Simulation summary

| Formula | Space group | Case | Theory | Remark | Result | experiment |
|---|---|---|---|---|---|---|
| cuprite (copper(I) oxide) | - | Bi at the Cu position, 1 in 16 | DFT-PBEsol | doubtful: the moment doesn't fit the electron count, so bands are partly filled on this k-mesh | net spin moment of the cell 1.629 μB; largest spin moment on one atom 0.169 μB | - |
| C40 TiSi2 | P6222 | (11-20) surface, 6.2 Å film | DFT-PBEsol | - | work function 4.14 eV | TiSi2 (Fddd): work function 3.95 eV |